Calculated properties

We ran PET-OMAD-S (machine-learned potential) on In4As3Sb in R3m (-1% biaxial strain in the (0001) plane) and found that its energy relative to the unstrained structure is 1.883 meV per atom and its average in-plane stress (tensile positive) is -1.018 GPa.

When tetragonal Ga2SiTe in #122 (uniaxial [001] strain of +1%) is calculated with PBEsol+D3, the energy relative to the unstrained structure is 0.486 meV per atom and the uniaxial stress (tension positive) is 0.635 GPa.

When orthorhombic BaHgSe2 in #38 (uniaxial [100] strain of +2%) is calculated with r2SCAN meta-GGA, the energy relative to the unstrained structure is 1.988 meV per atom and the uniaxial stress (tension positive) is 1.001 GPa.

We ran optPBE-vdW on ceria (CeO2) in Fm-3m (+1.5% biaxial strain in the (111) plane, other dimensions held) and found that its energy relative to the unstrained structure is 6.124 meV per atom and its average in-plane stress (tensile positive) is 5.141 GPa.

When rhombohedral In4AlPAs4 in #160 (uniaxial [11-20] strain of -3%) is calculated with DFT-LDA, the energy relative to the unstrained structure is 6.546 meV per atom and the uniaxial stress (tension positive) is -2.678 GPa.

When tetragonal BeCdO2 in #122 (uniaxially strained by +2% along [100], zero transverse strain) is calculated with r2SCAN meta-GGA, the energy relative to the unstrained structure is 3.070 meV per atom and the uniaxial stress (tension positive) is 5.024 GPa.

When orthorhombic CsHO in #36 (biaxially strained by -3% in the (001) plane) is calculated with r2SCAN meta-GGA, the energy relative to the unstrained structure is 3.584 meV per atom and the average in-plane stress (tensile positive) is -1.065 GPa.

When tetragonal Pt5Au in #123 (biaxially strained by +2.4% in the (001) plane) is calculated with DFT-LDA (remark: doubtful), the energy relative to the unstrained structure is 7.820 meV per atom.

When monoclinic Sn2SiGe5 in #8 (biaxially strained by +3% in the (001) plane) is calculated with HSE06 hybrid DFT, the energy relative to the unstrained structure is 19.95 meV per atom and the average in-plane stress (tensile positive) is 3.669 GPa.

We ran PET-OMAD-S (machine-learned potential) on RbCa2Cl5 in Immm (+2.4% shear strain between [010] and [100]) and found that its energy relative to the unstrained structure is 0.374 meV per atom and its shear stress τ is 0.189 GPa.

We ran DFT (PBEsol) on h-BN-type MgO (biaxially strained by -1.5% in the (11-20) plane) and found that its energy relative to the unstrained structure is 2.919 meV per atom and its average in-plane stress (tensile positive) is -2.776 GPa.

When trigonal In3AlP2As2 in #156 (uniaxial [1-100] strain of -4.5%) is calculated with DFT-LDA, the energy relative to the unstrained structure is 14.19 meV per atom and the uniaxial stress (tension positive) is -3.947 GPa.

We ran r2SCAN meta-GGA on tetragonal NaLiCdTiO4 in #82 (biaxially strained by +1.5% in the (001) plane) and found that its energy relative to the unstrained structure is 0.770 meV per atom and its average in-plane stress (tensile positive) is 0.606 GPa.

When rhombohedral AgZn2Ga in #160 (sheared by +2.25% between the [1-100] and [11-20] axes) is calculated with PET-MAD-S 1.6 (machine-learned potential), the energy relative to the unstrained structure is 0.388 meV per atom and the shear stress τ is 0.340 GPa.

When tetragonal Mg2NbPd3 in #123 (biaxially strained by +2% in the (100) plane) is calculated with MACE-MPA-0 (machine-learned potential), the energy relative to the unstrained structure is 7.924 meV per atom and the average in-plane stress (tensile positive) is 3.890 GPa.

We ran DFT-LDA on tetragonal SnSi2 in #119 (biaxially strained by -1% in the (001) plane) and found that its energy relative to the unstrained structure is 1.912 meV per atom and its average in-plane stress (tensile positive) is -1.293 GPa.

We ran r2SCAN+SOC on rhombohedral Ca4As2BrI in #166 (sheared by +4.5% between the [11-20] and [1-100] axes) and found that its energy relative to the unstrained structure is 4.851 meV per atom and its shear stress τ is 1.163 GPa.

When tetragonal Al5As4Sb in #119 (uniaxial [001] strain of -0.5%) is calculated with MS1, the energy relative to the unstrained structure is 0.150 meV per atom and the uniaxial stress (tension positive) is -0.377 GPa.

When ScGaN2 in R-3m (+2.4% uniaxial strain along [11-20]) is calculated with optB86b-vdW, the energy relative to the unstrained structure is 4.697 meV per atom and the uniaxial stress (tension positive) is 5.863 GPa.

When zinc blende AlAs in #216 (sheared by +1.5% between the [001] and [110] axes) is calculated with r2SCAN meta-GGA, the energy relative to the unstrained structure is 0.935 meV per atom and the shear stress τ is 0.874 GPa.

When monoclinic MoP2 in #12 (biaxially strained by -3% in the (001) plane) is calculated with r2SCAN meta-GGA, the energy relative to the unstrained structure is 31.76 meV per atom and the average in-plane stress (tensile positive) is -12.29 GPa.

When monoclinic Cd4Zn2SeS3Te2 in #5 ((001) biaxial strain, ε∥ = -4.5%, ε⊥ = 0) is calculated with r2SCAN meta-GGA, the energy relative to the unstrained structure is 44.16 meV per atom and the average in-plane stress (tensile positive) is -6.489 GPa.

When tetragonal Al2SbAs in #123 (uniaxial [110] strain of +1.2%) is calculated with PET-OMat-S (machine-learned potential), the energy relative to the unstrained structure is 1.090 meV per atom and the uniaxial stress (tension positive) is 1.320 GPa.

We ran DFT (PBEsol) on Ruddlesden-Popper Ba2ZrO4 (sheared by +6.75% between the [110] and [001] axes) and found that its energy relative to the unstrained structure is 10.62 meV per atom and its shear stress τ is 3.076 GPa.

We ran r2SCAN meta-GGA on monoclinic GaAlB2P4 in #6 (biaxially strained by -0.8% in the (100) plane) and found that its energy relative to the unstrained structure is 1.789 meV per atom and its average in-plane stress (tensile positive) is -2.278 GPa.

When stannite Cu2HgGeS4 in I-42m (-0.5% biaxial strain in the (110) plane) is calculated with DFT (PBEsol), the energy relative to the unstrained structure is 0.419 meV per atom and the average in-plane stress (tensile positive) is -0.692 GPa.

We ran r2SCAN meta-GGA on Mg4CuGa in I422 (+1.5% biaxial strain in the (100) plane) (remark: doubtful) and found that its energy relative to the unstrained structure is 1.172 meV per atom.

We ran PET-OMat-S+D3(BJ) (machine-learned potential) on Ba2TcH7 in Cm (+4.5% shear strain between [001] and [010]) and found that its energy relative to the unstrained structure is 0.793 meV per atom and its shear stress τ is 0.282 GPa.

When tetragonal Ba10CaLa in #139 (biaxially strained by -1% in the (100) plane) is calculated with MACE-MPA-0 (machine-learned potential), the energy relative to the unstrained structure is 0.919 meV per atom and the average in-plane stress (tensile positive) is -0.260 GPa.

When tetragonal GaAl4P5 in #82 (biaxially strained by +1.6% in the (001) plane) is calculated with DFT (PBEsol), the energy relative to the unstrained structure is 3.989 meV per atom and the average in-plane stress (tensile positive) is 1.955 GPa.

When rhombohedral In2S3 in #167 (sheared by +1.5% between the [0001] and [1-100] axes) is calculated with DFT-LDA, the energy relative to the unstrained structure is 0.309 meV per atom and the shear stress τ is 0.312 GPa.

When tetragonal AlInN2 in #115 (uniaxial [100] strain of +2%) is calculated with PET-OMat-S (machine-learned potential), the energy relative to the unstrained structure is 3.512 meV per atom and the uniaxial stress (tension positive) is 4.291 GPa.